According to PBEsol+D3(BJ), Ga3InP3Sb (space group P1) has a hole conductivity effective mass (directional harmonic mean) of 0.116 m0. According to optB86b-vdW, Zr5Al2C3 (space group R-3m) has a DOS near EF (about ±0.4 eV) of 0.345 states/eV per atom. At the PBE+D3(BJ) level, Bi2InS2SbTe4 (space group Pm) shows a B0 of 35 GPa. According to DFT (PBEsol), the 211 MAX phase AlCNb2 (11-20) surface (slab thickness = 7.8 Å) has a DOS near EF (about ±0.2 eV) of 0.621 states/eV per atom. According to DFT (PBEsol), the O2Ti (010) surface (space group Pnma) (slab thickness = 7.5 Å) has a calculated minimum direct band gap of 3.195 eV. As measured, bulk O2Ti (anatase, I41/amd) has a smallest direct gap of 3.5 eV. According to MACE-MPA-0 (machine-learned potential), ordered Ge0.5Si0.5O2 (space group Cc) has a formation enthalpy of -2.37 eV per atom. At the DFT-LDA level, Li5Cl3Br2 (space group R-3m) shows a Debye temperature derived from elastic moduli of 371.8 K. According to DFT (PBE), the AsGa2N (11-20) surface (space group P3m1) (slab thickness = 7.1 Å) (remark: doubtful: it includes the strain energy of another functional's geometry) has a γ_surf of 0.13 J/m². At the HSE06+D4 level, a Cu_Mg center (site 2 of 2) in ordered Mg0.25Zn0.75O (space group Cm) (1/4 substitution) shows a calculated E_LUMO − E_HOMO of 2.637 eV, a total spin magnetic moment of the cell of 1 μB and a largest atomic spin magnetic moment of 0.776 μB. At the DFT (PBE) level, a W_Hf center in CHf2N3Ta2 (space group P-6m2) (1/8 substitution) shows a substitution energy E_sub of 3.39 eV. According to DFT (PBEsol), a V_Nb^0 center in A15 GeNb3 (supercell of 32 atoms) has an average outward movement of the atoms coordinating the defect site of 0.003 Å and a maximum change in position of a host atom of 0.196 Å. At the DFT (PBEsol) level, a neutral P vacancy (next to 4 Ta and 2 W) in TaWMoP3 (space group Amm2) (30-atom cell, from the pure elements) shows a ΔEf of 3.68 eV. According to DFT (PBE), the (11-20) surface of AuInSn (space group P3m1) (5.6 Å film) has an electron work function of 4.10 eV. At the DFT (PBE) level, a V_O^0 center (6-fold site) in NbO6Sr2Ti (space group I4/m) (30 atoms per supercell, pure elements as reference) shows a ΔEf of 6.08 eV. According to PET-OMAD-S (machine-learned potential), In5N2P3 (space group Imm2) has a B0 of 81 GPa. According to RPBE, a V_P^0 center in AlP (space group Pa-3) (32-atom host supercell, Al-rich regime) (remark: doubtful: it includes the strain energy of another functional's geometry) has a ΔEf of 2.13 eV.